zinc blende Al0.75Sc0.25N with C on 4.17% of the anion sites and O on 4.17% of the anion sites, stress-free, one quasi-random Al36Sc12C2N44O2 cell by GGA-PBEsol (remark: the same calculation in HSE06 missed its lab check) → calculated Eg (counting any defect levels) 2.08 eV
non-crystalline In-Ga oxide of metal composition In:Ga = 1:2, Ga atom (bonded to 4 O; 2.54 Å from the defect) at an O vacancy (charge 0; the missing O was bonded to 1 In and 2 Ga; nearest metals Ga at 1.5 Å, In at 1.5 Å, Ga at 2.5 Å, Ga at 3.3 Å and In at 3.4 Å) by r²SCAN (remark: such values missed their lab check; a learned potential made the glass) → ⁷¹Ga quadrupole coupling constant (C_Q) 31.2 MHz, quadrupolar asymmetry 0.26
a-SiO2 terminated by OH at an areal density of 4.1 nm⁻², band of the Hf-O stretch of OH bonded to Hf (the lower in wavenumber of 2 such; one mode per cell) at the reacting site before the step O-H* + O-Hf(OH)3* → (O)2Hf(OH)2* + H2O (earlier: HfCl4 binds at O-H and loses Cl as HCl, then H2O replaces the grafted group's Cl with OH, releasing HCl (three times)), 1.5 nm² cell by GGA-PBEsol (remark: not checked against measurements; one small patch, and a learned potential made the glass) → surface-normal component of the infrared intensity per cell 7.6 km/mol
gas-phase dissociation ScCl3(NMe3)⁺ (in loosely held pieces) → ScCl3⁺ + NMe3 by ωB97M-V//ωB97X-D3(BJ) (remark: not checked against measurements) → reaction energy for dissociation at 0 K 3.56 eV
ordered Hf0.5Zr0.5O2 (space group Pc), defect pair of a Ta-for-Hf substitution and a C-for-O substitution (Ta_Hf–C_O), polar orthorhombic phase, Hf and Zr in alternate (001) planes, charge -1, on the O site with 2 Hf at 2.12 to 2.24 Å and 2 Zr at 2.15 to 2.26 Å, atom: Hf with 6 O at 2.12 to 2.27 Å and 1 C at 2.22 Å, 2.2 Å from the defect by PBEsol ΔSCF on r2SCAN geometries (remark: such values missed their lab check, which had only other elements; the frozen core may make Hf's shifts 10 to 20% too large) → Hf 4f core-electron binding energy shift (ΔCEBE) relative to the pristine lattice -0.61 eV
borophosphosilicate glass with three B and two P to 14 Si (modelled as Si28B6P4O75), reaction B-O + CH3OH → B-OCH3 + H-O of one molecule with one B-O bond, at one 1.37 Å bond picked for a low transition state, with the attacked B bonded to 3 O, and the leaving O to 1 B and 1 Si at an angle of 125° to the bond by PBE0-D3(BJ) on r2SCAN+rVV10 geometries (remark: barely checked against measurements; the glass is a bond-switching model; probably about 0.2 eV too low, to judge by coupled cluster on molecules) → transition state energy ETS (referenced to the free gas and pristine glass) 0.56 eV, activation barrier ΔE‡ referenced to the molecule's most stable precursor state at the bond 1.15 eV
interstitial H near the interface of HfO2 on Si(001), 0.8 Å into the amorphous HfO2 from interface 2, the lower (001) face of Si against HfO2, bonded to 1 O at charge +1, bonded to 2 Hf at charge -1 by HISS (remark: one site in one model; shallow levels aren't counted; its depth differs with its charge) → energetically favored charge state with EF at the VBM of silicon 1 e, stable charge q with the Fermi energy at the bottom of the Si conduction band -1 e
gaseous W(NH2)3Br2 by ωB97M-V//ωB97X-D3(BJ) → lowest-energy spin multiplicity 2
In_Cd-doped wurtzite CdS (P63mc, 6.25% of Cd sites, 1.2×10²¹ cm⁻³), periodic array of neutral dopants, at the undoped r2SCAN+rVV10 lattice, no spin-orbit coupling by r²SCAN (remark: not checked against measurements) → VBM energy of the doped crystal relative to the pristine VBM, after alignment at the host cores -0.047 eV, Bloch character retained by the valence band edge 92 %, projection of the VBM state onto In 0.2 %, doping-induced conduction band edge shift (aligned at the host cores) -0.226 eV, spectral weight PKm(k) of the conduction band edge state 91 %, In share of the CB edge 15 %
H-saturated Si(100)-2×1 (two H per dimer, one on each Si), reaction Si-H* + Ga(NMe2)3 → Si-Ga(NMe2)2* + HNMe2 (ligand exchange on a hydrogen-ended surface), 1.18 nm² cell by HSE06-D3(BJ)//r2SCAN+rVV10 (remark: not checked against measurements) → ΔE‡ relative to the adsorbed reactants 0.63 eV, energy of the activated complex with the isolated reactants taken as zero -0.14 eV, backward activation energy from the adsorbed product complex 1.70 eV, overall energy barrier including desorption (largest rise from any state to a subsequent one) 0.94 eV
reaction Zn(C2H5)2* → Zn(C2H5)* + C2H5* on Ir(111) precovered with 2.5 Me-amd per nm², 1.61 nm² cell, Me-amd: N,N'-dimethylacetamidinate by optB88-vdW//rev-vdW-DF2 (remark: the same calculation in rev-vdW-DF2 missed its lab check on clean surfaces' barriers; the saddle is mainly another motion than the bond's breaking; the clean surface's cell may differ in width) → difference in gas-referenced transition-state energy between the covered and clean surfaces (covered − clean) 0.57 eV
non-crystalline Ga-Zn oxide of metal composition Ga:Zn = 5:1, Ga atom (bonded to 4 O; 3.94 Å from the defect) at an O vacancy (charge +2; the missing O was bonded to 3 Ga; nearest metals Ga at 1.6 Å, Ga at 2.2 Å, Ga at 2.6 Å, Ga at 3.3 Å and Ga at 3.4 Å) by HSE06 on r2SCAN geometries (remark: such values missed their lab check; a learned potential made the glass; includes a lasting rearrangement of the glass) → ⁷¹Ga quadrupole coupling constant (C_Q) 12.3 MHz